Calculated properties

compound & symmetry & method & remark & result \\
\hline
Al2NiCo & P4/mmm & LDA & doubtful: it includes the strain energy of another functional's geometry & E_f -0.70 eV per atom \\
Ti2TaCu6 & P6/mmm & LDA (VWN) & - & DOS within ~0.2 eV of EF 0.516 states/eV per atom \\
InZnY10 & I4/mmm & TM & doubtful: it includes the strain energy of another functional's geometry & E_f -0.12 eV per atom \\
AuKCl2 & P63/mmc & MS0 & doubtful & hole effective mass (harmonic mean over directions) 2.523 m_e \\
TiSn2S2Se4 & P-3m1 & CAM-B3LYP & - & calculated energy band gap 3.17 eV \\
rock salt BeS & - & PET-OMat-S (machine-learned potential) & - & volume per atom 12.5 Å³/atom \\
ordered MgS0.5Te0.5 & I-42d & PBEsol & - & volume per atom 27.4 Å³/atom \\
Al3AsSb2 & I-4m2 & PBEsol & - & transverse acoustic velocity vT in polycrystalline form 2.784 km s⁻¹; Debye temperature from elastic wave velocities 307.8 K \\